The band of the In-Cl stretch of Cl bonded to In (one mode per cell) at the reacting site after the step MoO2Cl2 → MoO2Cl* + Cl* on InAs(110), clean surface (slab model with a cell area of 1.6 nm²) was studied in DFT (PBEsol) (remark: not checked against measurements; the product may have lower forms), where its per-cell infrared absorption intensity for light polarized normal to the surface equals 5.5 km/mol.

Within ωB97X-D3(BJ), the reactant complex of the gas-phase ligand exchange ScCl3 + Si(CH3)3(N(CH3)2) → Sc(N(CH3)2)Cl2 + SiCl(CH3)3 (in the singlet electronic state) is found to have a scandium–chlorine distance for the bond that the reaction cleaves of 2.31 Å, a Mayer bond order (MBO) of the Sc–Cl bond cleaved during the reaction of 0.99, a silicon–nitrogen distance for the bond that the reaction cleaves of 1.82 Å, a Mayer bond order (MBO) of the Si–N bond cleaved during the reaction of 0.77, a r_Sc–N (bond formed during the reaction) of 2.22 Å and a Sc-N Mayer bond order (bond formed by the reaction) of 0.45.

Within r2SCAN meta-GGA, a Zn atom (bonded to 4 O; 3.03 Å from the defect) at an O vacancy (charge +2; the missing O was bonded to 1 Ga and 2 Zn; nearest metals Zn at 2.2 Å, Ga at 2.7 Å, Zn at 2.8 Å, Zn at 3.0 Å and Ga at 3.5 Å) in amorphous InGaZnO4 (cooled at 3 K/ps) (remark: not checked against measurements; a learned potential made the glass; includes a lasting rearrangement of the glass; without the cell's charged background, about 0.2 eV higher per unit of positive charge; with the core hole its sign may differ) is found to have a Zn 1s BE shift (initial state only) vs. mean Zn BE of the defect-free film of -0.10 eV and an initial-state contribution to the Zn 1s binding energy shift, referenced to the same atom with no defect present of 0.21 eV.

gaseous CoOI (name: iodooxocobalt) was studied in binary-encounter-Bethe (BEB) theory on G0W0 levels//ωB97X-D3(BJ) (remark: not checked against measurements), where its Maxwell-averaged electron ionisation rate coefficient ⟨σv⟩ at Te = 2 eV equals 3.9e-16 m³/s, its Maxwell-averaged electron ionisation rate coefficient ⟨σv⟩ at Te = 3 eV equals 2.9e-15 m³/s, its Maxwell-averaged electron ionisation rate coefficient ⟨σv⟩ at Te = 5 eV equals 1.7e-14 m³/s and its Maxwell-averaged electron ionisation rate coefficient ⟨σv⟩ at Te = 10 eV equals 7.9e-14 m³/s.

CH3CH2I* on F-precovered Ir(111), 11.6 F nm⁻² (periodic surface cell of 1.03 square nanometres) was studied in rev-vdW-DF2, where its Bader charge on the adsorbate (net) equals 0.71 e, its adsorption-induced work function shift Δφ equals -1.83 eV and its highest harmonic vibrational frequency of the adsorbate equals 3071 cm^-1.

Within r2SCAN+rVV10//rev-vdW-DF2, the reaction Rh(cod)(Cp)* → Rh(cyclo[CCHCHCHCH])(cod)* + H* on Rh(211) precovered with 1.1 (Cp) per nm² (1.78 nm² cell, cod: 1,5-cyclooctadiene) (remark: the same calculation in rev-vdW-DF2 missed its lab check on clean surfaces' barriers; an adsorbate's ring lies on the surface, and has nearly left its metal; the slab's lower magnetic state isn't used) is found to have a barrier height from the adsorbed reactant to the transition state of 0.46 eV.

Within ωB97M-V/C-PCM//B3LYP-D4, neutral Ge–Si bond hydrolysis in Ge(SiH3)(OH)2–SiH3 (SiGe cluster model) in water (microsolvated by 6 additional waters, in pure water, associative channel, not the lowest located) (remark: this method missed its lab check; the vibrations don't confirm a saddle; ωB97M-V's barriers for Ge and SiGe are far above those from measured etch rates) is found to have a Gibbs energy of activation at 25 °C taken as the largest increase from the reactants or any preceding minimum of 155.6 kJ/mol.

gaseous NbCl5(NCMe)⁺ (doublet, cation of: (acetonitrile)pentachloroniobium) was studied in ωB97X-D3(BJ), where its ZPE equals 1.486 eV.

the Ga_Si defect near the interface of SiO2 with the polar faces of GaN (2.0 Å into the amorphous SiO2 from interface 2, the N face, (000-1), of GaN against SiO2, at a site bonded to 1 N + 3 O, Fermi level at the VBM of GaN, against α-Ga and Si) was studied in HISS (remark: one site in one model; a hybrid's energy for a metal is a doubtful reference; not checked against measurements), where its E^f (q = +1) equals 3.66 eV, its E^f (q = 0) equals 4.12 eV and its E^f (q = -1) equals 5.74 eV.

Within HSE06 ΔSCF, a Zr atom (bonded to 5 O at 1.93 to 2.17 Å; 2.0 Å from the defect's centre; 1.4 Å into the amorphous ZrO2 from the interface) at an O vacancy (charge +2; 0.3 Å into the amorphous ZrO2 from the interface) in a stack of amorphous ZrO2 film on amorphous SiO2 (remark: atoms' shifts narrowly missed their lab check; one small model of the interface; includes a wider rearrangement of the stack; atoms move off their sites) is found to have a Zr 3d BE shift vs. the same atom without the defect of 1.04 eV.

Within harmonic transition-state theory on rev-vdW-DF2, the Mo(N(CH3)2)4* → Mo(N(CH3)2)3* + N(CH3)2* step on O-covered Mo(321) (10.8 O atoms per nm²) (periodic surface cell of 1.67 square nanometres) (remark: this method missed its lab check on clean surfaces' barriers; the barrier may be far too high, as the path may not begin at the reactant's lowest pose; the layer rearranges into a higher form than its reference, and a lower one may exist; may be too fast, as any rise to the separated fragments isn't counted) is found to have a log10(sr) at 300 °C, with sr the reactive sticking coefficient without blocking by the layer of 0.0.

an extra K atom in amorphous Hf41Si11N48 (relaxed from the largest voids, mean over sites) was studied in r2SCAN meta-GGA (remark: a learned potential made the glass), where its Bader charge of K at the saddle point of the lowest-barrier hop equals 0.69 e, its Bader volume of K at the transition state of the easiest hop equals 16.4 Å3, its magnetic moment of K at the saddle point of the jump with the lowest migration barrier equals 0 μ_B and its nearest-neighbor distance of K at the saddle point of the lowest-barrier hop equals 2.55 Å.

the second transition state in the aqueous cleavage of the Si-O bond of Si(CH3)(OH)2-OSiH3 (a low-k organosilicate cluster model) by OH⁻ (1 further explicit water, etchant at 1 mol/L, associative path; at this point: Si-O breaks) was studied in B3LYP-D4/C-PCM, where its Si–O distance to the leaving group equals 2.223 Å and its modulus of the imaginary frequency ωi equals 158 cm^-1.

substitutional Mo at the W site in a freestanding 2H-WS2 monolayer under a compressive biaxial strain of 2% was studied in r2SCAN+rVV10, where its preferred charge state when the Fermi level lies at the middle of the band gap equals 0.00 e.

Within PBEsol on HSE06 geometries, a Cr_Si center in sinoite (disilicon dinitride oxide) (defect charge -1, electron spin 3/2, point symmetry ~C1) is found to have a net unpaired spin on all chromium atoms combined of 2.65 electrons, a net unpaired spin on all nitrogen atoms combined of 0.17 electrons, a net unpaired spin on all oxygen atoms combined of 0.09 electrons and a net unpaired spin on all silicon atoms combined of 0.10 electrons.

Within HSE06//r2SCAN+rVV10, initially bare Si0.5Ge0.5(100), with buckled dimers (p(2×2)), after adsorbing 19.6 O per nm² (1.23 nm² cell) (remark: a rebuilt layer, which a real surface needn't reach; one random arrangement of the alloy; r2SCAN+rVV10 missed its lab check on level shifts) is found to have a ΔV_vac relative to the unmodified surface, referenced to the bulk-like potential in the slab interior of 0.00 eV.